| Compound | System | Theory | Remark | Result |
|---|---|---|---|---|
| CH on O-precovered Mo(110) (6.2 O/nm²) | 1.12 nm² of surface per periodic cell | RPBE//rev-vdW-DF2 | the same calculation in rev-vdW-DF2 missed its lab check on clean surfaces | formation energy (reference species: CH4(g), H2(g)) 0.96 eV; change in adsorption energy relative to the clean surface (positive = weaker binding) 0.43 eV |
| Al0.75Sc0.25N (wurtzite), Zn content 4.17% and Si content 4.17% of cation sites | relaxed lattice parameters and positions (zero stress), one Al32Sc12Si2Zn2N48 SQS, no configurational averaging | r2SCAN | not checked against measurements | a-axis lattice parameter 3.221 Å; lattice parameter c 5.017 Å |
| gas-phase DEA reaction e⁻ + WCl → W + Cl⁻ | - | ωB97M-V//ωB97X-D3(BJ) | not checked against measurements; a ground state's spin is unsure | thermodynamic threshold energy at 0 K 0.70 eV |
| an extra Ga atom in amorphous sp²-bonded BN | charge +3, Fermi level at mid-gap, mean over cells' lowest sites | PBEsol on r2SCAN geometries | not checked against measurements; the glass is a bond-switching model; the glass settled further in some cells; charge or spin leaves the guest in some cells; an electronic state is unsure; this method may prefer other sites | insertion energy relative to bulk Ga 3.47 eV; dissolution energy with respect to a free Ga atom 0.41 eV |
| interstitial O in a stack of amorphous HfO2 between TaN(001) electrodes | 2.1 Å from the electrode's outer plane at interface 1, 8.0×10¹³ per cm² | LAK | one site in one model; not checked against measurements | defect formation energy, E_F set by the metal electrode, μ from the total energy of the O2 molecule -5.27 eV |
| m-HfO2 | Sn_i diffusion, path: the lowest for long-range travel within one plane, charge +4 | PBEsol | not checked against measurements | barrier height for migration 2.30 eV |
| one H trapped in an O vacancy in amorphous InGaZnO4 | mean over sites, Fermi level at the conduction band minimum, against ½O2 and ½H2 | r2SCAN | a learned potential made the glass; not checked against measurements | defect formation energy, q = +1 3.06 eV |
| anatase (TiO2)_8 containing 1 substitutional Zr at Ti positions | P-42m phase under 0% (001) epitaxial strain, crystallographic axes of ideal anatase chosen so that a ≤ b | PBEsol on r2SCAN+rVV10 geometries | not checked against measurements | mean Ti Born charge Z* parallel to a 6.49 e; mean Born charge of titanium in the b direction 6.49 e; average Born effective charge of Ti along the c axis 5.56 e; mean Zr Born charge Z* parallel to a 5.91 e; mean Born charge of zirconium in the b direction 5.91 e; average Born effective charge of Zr along the c axis 5.82 e |